yttrium aluminum phosphide YAlP2 in P3m1, #156 | MACE-MPA-0 (machine-learned potential) | softest optical mode frequency at q = 0 (negative if unstable) 20.51 cm^-1
Cd3SeS2 in Cmc21 | PBEsol | Tr(κ_L)/3 at 300 K 7.877 W/m·K | average κ_L at 300 K (isotopically pure) 8.063 W/m·K
ZnYAl4 in Immm | PBEsol | bulk resistivity at room temperature 18.3 μΩ·cm
Ir2Cu2Pd intermetallic in C2/m, #12 | HSEsol | calculated energy gap 0.00 eV
alpha-GeS | BEEF-vdW | calculated energy gap 1.45 eV; vs experiment: band gap 1.65 eV
In2Al2NP3 in Amm2, -1.5% biaxial strain in the (001) plane | PBEsol | average volume per atom 19.6 Å3/atom
sodium lithium thallium iodide NaLi2TlI4 in Cmmm, #65 | r2SCAN | average ε_∞ 3.913 | zero-frequency electronic refractive index (directional average) 1.978
Ni2PtCo intermetallic in P4/mmm, #123 | SOGGA | softest optical mode frequency at q = 0 (negative if unstable) 152.6 cm^-1
CaIr2SiGe in I4mm | r2SCAN | a 4.120 Å | unit cell dimension c 10.17 Å | volumetric mass density 10.10 g/cm³ | mean nearest-neighbor separation 2.546 Å | shortest Si nearest-neighbour distance 2.366 Å | longest Si–neighbour distance in the first coordination sphere 2.554 Å
beryllium copper iodide BeCu2I4 in I-42m, #121 | MACE-MPA-0 (machine-learned potential) | softest optical mode frequency at q = 0 (negative if unstable) 46.06 cm^-1
calcium indium aluminum germanide CaInAlGe2 in P3m1, #156 | r²SCAN+SOC | DOS near E_F (about ±0.2 eV) 0.081 states/eV per atom
BeCdSnSiP4 in I-4, #82 | r²SCAN+D3(BJ) | average volume per atom 20.4 Å3/atom